Computed values

formula & space group & method & longitudinal sound velocity v$_{l}$ (polycrystalline) [km s⁻¹] & aggregate shear-wave velocity V$_{S}$ [km s⁻¹] & elastic Debye temperature θ$_{D}$ [K] & experiment \\
\hline
Fe1 Mn1 Pt1 Ti1 & F$\bar{4}$3m & PET-OMat-S (machine-learned potential) & 4.583 & 2.169 & 301.4 & - \\
Ca6HfO8 & Fm-3m & MACE-MPA-0 (machine-learned potential) & 6.886 & 4.090 & 549.4 & - \\
Cd1 Mg4 O6 Zn1 & C2 & DFT-PBEsol & 7.416 & 4.210 & 644.8 & - \\
B1 Pd6 Zn2 & Fm$\bar{3}$m & PET-MAD-S 1.6 (machine-learned potential) & 4.704 & 2.378 & 328.8 & - \\
ordered Al$_{2}$SiSe$_{0.5}$S$_{0.5}$ & I$\bar{4}$ & DFT-PBEsol & 6.544 & 3.553 & 418.3 & - \\
Ba2SnBiO6 & Fm-3m & MACE-MPA-0 (machine-learned potential) & 5.281 & 3.030 & 397.6 & - \\
Al1 As3 In5 P1 Sb2 & Pm & PET-OMAD-S (machine-learned potential) & 3.984 & 2.142 & 232.1 & - \\
As2 Ga6 P1 Sb3 & C2 & PET-OMat-S (machine-learned potential) & 4.388 & 2.583 & 286.6 & - \\
Al8 As1 N4 P3 & Cm & SevenNet-l3i5 (machine-learned potential) & 6.986 & 3.623 & 492.1 & - \\
CuAgAl2STe3 & P1 & DFT-PBEsol & 4.154 & 2.082 & 235.3 & - \\
Cu3 Ni2 Ti1 & R3m & DFT-PBEsol & 5.865 & 3.037 & 443.7 & - \\
Fe1 Mo1 V2 & Fm$\bar{3}$m & PET-OMat-S (machine-learned potential) & 6.457 & 3.481 & 490.4 & - \\
Nb1 Ta1 V1 W9 & Imm2 & DFT-PBEsol & 5.169 & 2.737 & 363.6 & - \\
Cd1 Cu3 Mg2 Y3 & Amm2 & DFT-PBEsol & 4.359 & 2.196 & 268.3 & - \\
B3AlNAs2P & Amm2 & GFN1-xTB (tight binding) & 7.790 & 4.575 & 649.2 & - \\
Al2B4AsP3Sb2 & Cm & DFT-r2SCAN & 7.168 & 4.388 & 559.1 & - \\
F1 Rb3 Te1 & Pm$\bar{3}$m & DFT-PBEsol & 3.027 & 1.772 & 182.8 & - \\
Al2 As1 B2 In4 Sb7 & Imm2 & MACE-MPA-0 (machine-learned potential) & 3.641 & 1.746 & 190.3 & - \\
MgCdZn4S2Se4 & P1 & DFT-PBEsol & 4.479 & 2.261 & 266.6 & - \\
Hf2 Pd1 Sb1 Ti4 & Pm & DFT-PBEsol & 4.825 & 2.571 & 328.8 & - \\
Co3PtNi2 & C2/m & DFT-PBEsol & 5.758 & 3.110 & 460.1 & - \\
ordered Al$_{0.5}$Ga$_{0.5}$P$_{0.25}$As$_{0.5}$Sb$_{0.25}$ & P1 & GFN1-xTB (tight binding) & 4.823 & 2.546 & 296.0 & - \\
LiTaCoGa & F-43m & MACE-MPA-0 (machine-learned potential) & 5.439 & 3.032 & 428.2 & - \\
In6Ga4AsP5Sb4 & C2 & PET-OMat-S (machine-learned potential) & 4.211 & 2.392 & 260.2 & - \\
Al1 Ga2 N3 Zr6 & C2/m & DFT-PBEsol & 6.308 & 3.572 & 470.8 & - \\
Al2 As1 Ga4 P1 Sb4 & P1 & PET-OMat-S (machine-learned potential) & 4.446 & 2.598 & 284.9 & - \\
Al5GaP5As & P1 & DFT-r2SCAN & 7.356 & 4.220 & 506.9 & - \\
Au3 Ca6 Cu1 Pd2 & Cmmm & DFT-HSE06 & 3.455 & 1.856 & 215.5 & - \\
rock-salt ScP & Fm-3m & PET-OMat-S (machine-learned potential) & 7.109 & 4.197 & 520.4 & - \\
rock-salt CaO & Fm-3m & DFT (LDA) & 8.339 & 4.981 & 697.1 & longitudinal speed of sound = 8.12 km/s (rock salt, polycrystal), transverse speed of sound = 4.932 km/s (rock salt, 298 K, Hill average of single-crystal constants, ultrasonic pulse), Debye temperature = 671 K (300 K, from elastic constants) \\
Sr4TeS3 & Pm-3m & PBEsol+D3(BJ) & 4.719 & 2.759 & 299.5 & - \\
ordered Ba$_{0.5}$Sr$_{0.5}$NiZnGe$_{2}$ & C222 & DFT-PBEsol & 4.247 & 2.258 & 282.2 & - \\